Calculated properties

## RhRu₃ (Cmcm), (001) face, t_film = 4.3 Å
LDA results
remark: doubtful: it includes the strain energy of another functional's geometry
surface energy per unit area: 2.99 J/m²

## IrScSi₃ (I4mm), (100) face, t_film = 8.1 Å
LDA results
remark: doubtful: it includes the strain energy of another functional's geometry
surface energy per unit area: 1.31 J/m²

## ZrSiC₂ (P6₃mc), (11-20) face, t_film = 8.3 Å
PBE results
surface energy per unit area: 1.07 J/m²

## aluminum nitride (F-43m), (110) face, t_film = 10.8 Å
PBEsol results
surface energy per unit area: 2.44 J/m²

## CoAuAs₂ (P-3m1), (11-20) face, t_film = 5.8 Å
SevenNet-l3i5 (machine-learned potential) results
surface energy per unit area: 0.83 J/m²

## WNb (P2₁/m), (001) face, t_film = 10.6 Å
PET-MAD-S 1.6 (machine-learned potential) results
surface energy per unit area: 2.87 J/m²

## FeCo (Cmmm), (100) face, t_film = 8.3 Å
PBEsol results
surface energy per unit area: 2.89 J/m²

## HgCd₂SeTe₂ (P3m1), (11-20) face, t_film = 9.0 Å
PET-OMAD-S (machine-learned potential) results
surface energy per unit area: 0.21 J/m²

## SnIn₆ (C2/m), (110) face, t_film = 9.7 Å
PBEsol results
surface energy per unit area: 0.45 J/m²

## Cd₃S₂Te (P-3m1), (11-20) face, t_film = 4.0 Å
PBE results
surface energy per unit area: 0.08 J/m²

## PbMg₅ (P-62m), (10-10) face, t_film = 19.3 Å
PET-MAD-S 1.6 (machine-learned potential) results
surface energy per unit area: 0.77 J/m²

## ZnBa₃P₂S (P4/mmm), (110) face, t_film = 6.6 Å
PBE results
surface energy per unit area: 0.30 J/m²

## gallium antimonide-I, (110) face, t_film = 17.6 Å
PW91 results
remark: doubtful: it includes the strain energy of another functional's geometry
surface energy per unit area: 0.48 J/m²

## SrCdSi3 (I4mm), (100) surface, 4.6 Å film
PET-MAD-S 1.6 (machine-learned potential) results
surface energy per unit area: 0.49 J/m²

## HfZrSe4 (I-4m2), (100) surface, 10.5 Å film
PBEsol results
surface energy per unit area: 0.31 J/m²

## rutile tin dioxide, (001) face, t_film = 8.0 Å
PBE+D3 results
surface energy per unit area: 2.07 J/m²